Compound; System; Functional; Remark; Smallest pseudocubic lattice constant [angstrom]; Intermediate axis length of the pseudocubic unit cell [angstrom]; Longest pseudocubic lattice parameter [angstrom]
non-polar orthorhombic (Pbcn) HfO2 with Sc on 6.25% of the cation sites, compensating vacancies on 1.56% of the O sites and uncompensated vacancies on 1.56% of the O sites; zero external stress, random alloy modelled by one Hf30Sc2O62 SQS; DFT-PBEsol; not checked against measurements; 4.913; 5.194; 5.685
polar Pca2₁ phase of Hf0.5Zr0.5O2 with 3.12 cat.% Mg and compensating vacancies on 1.56% of O sites; lattice-matched to the polar phase's (111) plane under -2% biaxial strain, own minimum-energy orientation, cation disorder from a single Zr16Hf15MgO63 SQS; DFT-PBEsol; not checked against measurements; 5.008; 5.036; 5.189
antipolar Pbca-Hf0.25Zr0.75O2 with 4.69% O-site vacancies that are not charge-compensated; zero external stress, random alloy modelled by one Zr24Hf8O61 SQS; DFT (LDA); not checked against measurements; 4.979; 4.988; 5.203
titanium-doped Hf0.5Zr0.5O2, antipolar orthorhombic phase (Pbca), dopant concentration 6.25% of cation sites; lattice-matched to the polar phase's (111) plane under 0% biaxial strain, own minimum-energy orientation, cation disorder from a single Hf15Zr15Ti2O64 SQS; DFT (LDA); not checked against measurements; 4.957; 5.002; 5.182
Hf0.5Zr0.5O2:Be (6.25 cat%) in the monoclinic P21/c phase with compensating V_O on 3.12% of sites; zero external stress, random alloy modelled by one Hf15Zr15Be2O62 SQS; DFT-PBEsol; not checked against measurements; 5.125; 5.157; 5.305
t-phase ZrO2 (P42/nmc) with 3.12% Ca (cation-site basis) and 1.56% compensating O vacancies (O-site basis); lattice-matched to the polar phase's (111) plane under +2% biaxial strain, own minimum-energy orientation, cation disorder from a single Zr31CaO63 SQS; DFT-PBEsol; "not checked against measurements; the tetragonal cell is distorted, and is tetragonal only on average"; 5.115; 5.116; 5.221
HfO2:Gd (6.25 cat%) in the monoclinic P21/c phase with compensating V_O on 1.56% of sites; lattice-matched to the polar phase's (111) plane under +1% biaxial strain, own minimum-energy orientation, cation disorder from a single Hf30Gd2O63 SQS; DFT (LDA); "not checked against measurements; the monoclinic phase is strongly distorted"; 5.052; 5.144; 5.344
antipolar o-HfO2 (Pbca) with 6.25% Al cation substitution compensated by 1.56% vacancies on the O sublattice; zero external stress, random alloy modelled by one Hf30Al2O63 SQS; DFT (r2SCAN); not checked against measurements; 4.995; 5.038; 5.200
tetragonal (P42/nmc) Hf0.5Zr0.5O2 with La on 6.25% of the cation sites, Y on 6.25% of the cation sites and compensating vacancies on 3.12% of the O sites; stress-free, one quasi-random Hf14Zr14La2Y2O62 cell; r²SCAN+rVV10; not checked against measurements; 5.130; 5.131; 5.166
t-phase Hf0.75Zr0.25O2 (P42/nmc) with 12.5% La (cation-site basis) and 3.12% compensating O vacancies (O-site basis); zero external stress, random alloy modelled by one Hf21Zr7La4O62 SQS; DFT (r2SCAN); "not checked against measurements; the tetragonal cell is distorted, and is tetragonal only on average; nearer to cubic than to tetragonal"; 5.162; 5.177; 5.182
t-phase Hf0.5Zr0.5O2 (P42/nmc) with 3.12% Ba (cation-site basis) and 1.56% compensating O vacancies (O-site basis); lattice-matched to the polar phase's (111) plane under +3% biaxial strain, own minimum-energy orientation, cation disorder from a single Zr16Hf15BaO63 SQS; DFT (r2SCAN); "not checked against measurements; the tetragonal cell is distorted, and is tetragonal only on average"; 5.167; 5.193; 5.234
ZrO2:Mg (3.12 cat%) in the monoclinic P21/c phase with compensating V_O on 1.56% of sites; lattice-matched to the polar phase's (111) plane under +1% biaxial strain, own minimum-energy orientation, cation disorder from a single Zr31MgO63 SQS; DFT (r2SCAN); "not checked against measurements; the monoclinic phase is strongly distorted"; 4.968; 5.131; 5.313
antipolar Pbca HfO2 co-doped with 3.12% La and 3.12% Sc on the cation sublattice and charge-compensated by 1.56% vacancies on the O sublattice; zero external stress, random alloy modelled by one Hf30LaScO63 SQS; DFT (LDA); not checked against measurements; 4.955; 5.025; 5.186
tetragonal (P42/nmc) ZrO2 with Sn on 12.5% of the cation sites; stress-free, one quasi-random Zr28Sn4O64 cell; DFT-PBEsol; not checked against measurements; 5.077; 5.079; 5.226
t-phase ZrO2 (P42/nmc) with 12.5% Y (cation-site basis) and 3.12% compensating O vacancies (O-site basis); lattice-matched to the polar phase's (111) plane under 0% biaxial strain, own minimum-energy orientation, cation disorder from a single Zr28Y4O62 SQS; r²SCAN+rVV10; "not checked against measurements; the tetragonal cell is distorted, and is tetragonal only on average"; 5.147; 5.154; 5.154
monoclinic (P21/c) HfO2 with Al on 6.25% of the cation sites and Nb on 6.25% of the cation sites; stress-free, one quasi-random Hf28Al2Nb2O64 cell; r²SCAN+rVV10; not checked against measurements; 5.067; 5.124; 5.272